ZnNiGe in I4/mmm, no. 139 by r2SCAN meta-GGA → width of the hyperbolic region 0.00 eV, mean imaginary dielectric constant ε₂ due to interband transitions at wavelengths of 800 to 2500 nm 23
Ga2Au4MgLa in R-3m, no. 166 by r2SCAN meta-GGA → size of the Mg NMR quadrupolar coupling CQ 3.66 MHz, highest nuclear quadrupole resonance frequency of magnesium 1.10 MHz, EFG Vzz (Ga) 2.27 ×10²¹ V/m², ηQ(Ga) 0.00, size of the Ga NMR quadrupolar coupling CQ 9.38 MHz, highest nuclear quadrupole resonance frequency of gallium 4.69 MHz
La4AuGa in P21/m by r2SCAN meta-GGA → orbital-resolved DOS at EF for La 5d (eV⁻¹ per La atom) 1.04, orbital-resolved DOS at EF for La 4f (eV⁻¹ per La atom) 0.11, orbital-resolved DOS at EF for Au 5d (eV⁻¹ per Au atom) 0.078, orbital-resolved DOS at EF for Ga 4s (eV⁻¹ per Ga atom) 0.025, orbital-resolved DOS at EF for Ga 4p (eV⁻¹ per Ga atom) 0.35
SrSnWO6 in P-31c by r2SCAN meta-GGA → stiffness matrix element C11 224 GPa, stiffness matrix element C12 117 GPa, stiffness matrix element C13 54.0 GPa, stiffness matrix element C33 94.5 GPa, stiffness matrix element C44 37.6 GPa, stiffness matrix element C15 16.0 GPa
NbCo10B3 in Fm-3m by r2SCAN meta-GGA → plasma frequency 2.46 eV, RMS Fermi velocity 2.77 ×10⁵ m/s, λ × ρ0 24.9 ×10⁻¹⁶ Ω m², transport spin polarization 23 %
CuRhV6 in Pm-3, no. 200 by r2SCAN meta-GGA → mean V Bader volume 11.5 Å³, mean Rh Bader volume 20.2 Å³, mean Cu Bader volume 15.7 Å³
Ga2Ru2Mg in P4/mbm, no. 127 by r2SCAN meta-GGA → volume-normalised absorption cross-section of a small spherical particle in water over 400–700 nm 21 μm²/μm³, volume-normalised absorption cross-section of a small spherical particle in water over 700–1350 nm 4.4 μm²/μm³
Ca4Pd2Au3 in P-3m1 by r2SCAN meta-GGA → V/N 22.0 A^3/atom
AlTi8C4 in I4/m, no. 87 by r2SCAN meta-GGA → shear modulus 72.7 GPa, Young's modulus (Y) 189 GPa, Poisson's ratio σ 0.30, mass per unit volume 4.36 g/cc, inverse volume compressibility 153 GPa, elastic anisotropy (universal index) 4.5
AlY4S3 in Cmmm, no. 65 by r2SCAN meta-GGA → imaginary part of the interband dielectric function at 3 eV 6.6, imaginary part of the interband dielectric function at 5 eV 5.2
Zn5In in Cmmm by r2SCAN meta-GGA → N(EF) 0.30 per eV per atom
ZnCa3Ge2 in Pnma, no. 62 by HSE06 hybrid DFT → computed energy band gap 0.00 eV
HfRb2H6 in Ama2, no. 40 by r2SCAN meta-GGA → dE_g/dP -27.5 meV/GPa, computed hydrostatic deformation potential of the gap (dE_g/dlnV) 0.93 eV, computed volume deformation potential of the minimum direct band gap 0.93 eV, inverse volume compressibility 33.8 GPa
InZnAg2 in P4/mmm, no. 123 by r2SCAN meta-GGA → volume-normalised absorption cross-section of a small spherical particle in water over 400–700 nm 8.4 μm²/μm³, volume-normalised absorption cross-section of a small spherical particle in water over 700–1350 nm 2.3 μm²/μm³
NaCl-type BiHo by r2SCAN+rVV10 → mean Ho Bader volume 18.3 Å³, mean Bi Bader volume 42.4 Å³
Ta4Al5 in I4/mmm by r2SCAN meta-GGA → CIELAB lightness L* 74, CIE a* 3, CIELAB yellow-blue coordinate b* -2, C* value in CIELAB color space 3
CoRhAl2 in P4/mmm by r2SCAN meta-GGA → ε1 at 633 nm 0.78, absorptive part ε2 of the complex permittivity for 633 nm light 17
CuPd2Ba3 in Pnma, no. 62 by r2SCAN meta-GGA → ρ × λ (worst axis) 43.1 ×10⁻¹⁶ Ω m²
YZr5Si5O24P in C222, no. 21 by r2SCAN + spin-orbit coupling → spin-splitting energy ΔE (VB) 0.00 meV, SOC-induced conduction-band spin splitting 0.00 meV
Ga2Cu3 in C2/m, no. 12 by r2SCAN meta-GGA → CIELAB lightness L* 87, CIE a* 0.00, CIELAB yellow-blue coordinate b* 2, C* value in CIELAB color space 2
RbCuAlF6 in Pnma by r2SCAN+U → computed smallest direct band-gap energy Eg,dir 3.06 eV
HfSbAs in P4/nmm, no. 129 by r2SCAN meta-GGA → shortest As–As bond length 2.76 Å, minimum Hf–As interatomic distance 2.84 Å, minimum Hf–Sb interatomic distance 2.98 Å
In3Rh2 in P-3m1, no. 164 by r2SCAN meta-GGA → E_form -0.46 eV atom⁻¹
Li2InBr3 in P-4m2 by r2SCAN+rVV10 → size of the In NMR quadrupolar coupling CQ 2.53 MHz, highest nuclear quadrupole resonance frequency of indium 0.422 MHz
PdIr4Sc5 in P4/mmm, no. 123 by r2SCAN meta-GGA → mean Sc Bader volume 9.7 Å³, mean Ir Bader volume 24.0 Å³, mean Pd Bader volume 23.5 Å³
Zr6CoCl15 in Im-3m, no. 229 by HSE06 hybrid DFT → computed smallest direct band-gap energy Eg,dir 1.85 eV, computed band gap with SOC 1.84 eV
CuRh2Y3 in P4/mmm, no. 123 by r2SCAN meta-GGA → ε1 at 633 nm -4.7, absorptive part ε2 of the complex permittivity for 633 nm light 10
InLuFr2I6 in Fm-3m, no. 225 by r2SCAN+rVV10 → minimum Lu–I interatomic distance 2.95 Å, minimum In–I interatomic distance 3.25 Å, minimum Fr–I interatomic distance 4.39 Å
Au3AgBa8 in R-3m, no. 166 by r2SCAN+rVV10 → stiffness matrix element C11 23.5 GPa, stiffness matrix element C12 10.0 GPa, stiffness matrix element C13 8.2 GPa, stiffness matrix element C33 15.5 GPa, stiffness matrix element C44 4.9 GPa, stiffness matrix element C14 1.2 GPa
Ga3Pt4MgCa2 in P-4m2, no. 115 by r2SCAN meta-GGA → width of the hyperbolic region 0.00 eV, mean imaginary dielectric constant ε₂ due to interband transitions at wavelengths of 800 to 2500 nm 45
LaBaB12 in P4/mmm, no. 123 by r2SCAN meta-GGA → boron 2p occupation number per atom 2.5, normalized first moment of the occupied B 2p projected density of states about EF -5.31 eV
SrAgF6 in P-1 by r2SCAN meta-GGA → silver 4d occupation number per atom 8.6, centre of gravity of the occupied Ag 4d states with respect to the top of the valence band -4.88 eV, fluorine 2p occupation number per atom 5.6, centre of gravity of the occupied F 2p states with respect to the top of the valence band -2.54 eV